Calculations on Mn₂HfF₈ [C2/m, #12] with r2SCAN+U yield a mean Bader basin volume (Mn) of 10.3 Å³, a mean Bader basin volume (Hf) of 9.7 Å³ and a mean Bader basin volume (F) of 14.2 Å³.

Calculations on Au3GaAl [Pmmn] with r2SCAN yield a mean Bader basin volume (Au) of 22.9 Å³, a mean Bader basin volume (Ga) of 13.8 Å³ and a mean Bader basin volume (Al) of 6.6 Å³.